Calculated properties

- V_O filled by two H in amorphous In-Ga-Zn-O, In:Ga:Zn = 1:3:2, n = 8 electron-trap sites, E_F = E_CBM: r2SCAN (remark: a learned potential made the glass; not checked against measurements) share of sites whose stable charge is +2 100 %
- oxygen vacancy in amorphous In–Zn–O (In:Zn = 1:1), n = 26 electron-trap sites, E_F = E_CBM: HSE06 (remark: a learned potential made the glass; not checked against measurements) share of sites whose stable charge is +2 73 %, share of sites whose stable charge is 0 27 %
- V_O filled by two H in amorphous In-Ga-Zn-O, In:Ga:Zn = 2:1:3, n = 7 electron-trap sites, E_F = E_CBM: r2SCAN (remark: a learned potential made the glass; not checked against measurements) share of sites whose stable charge is +2 100 %
- oxygen vacancy in amorphous In–Ga–O (In:Ga = 3:1), n = 28 electron-trap sites, E_F = E_CBM: DD-PBE0 (remark: a learned potential made the glass; not checked against measurements) share of sites whose stable charge is +2 57 %, share of sites whose stable charge is 0 43 %
- vacant O site in amorphous In–Ga–Zn oxide (In:Ga:Zn = 1:1:4), n = 24 electron-trap sites, E_F = E_CBM: r2SCAN (remark: a learned potential made the glass; not checked against measurements) share of sites whose stable charge is +2 75 %, share of sites whose stable charge is 0 25 %
- oxygen vacancy, low-density amorphous InGaZnO4, 5.53 g/cc, n = 32 electron-trap sites, E_F = E_CBM: r2SCAN (remark: a learned potential made the glass; not checked against measurements) share of sites whose stable charge is +2 66 %, share of sites whose stable charge is 0 34 %
- V_O filled by two H in amorphous In-Zn-O, In:Zn = 2:1, n = 7 electron-trap sites, E_F = E_CBM: HSE06 (relaxed in HSE06) (remark: a learned potential made the glass; not checked against measurements) share of sites whose stable charge is +2 100 %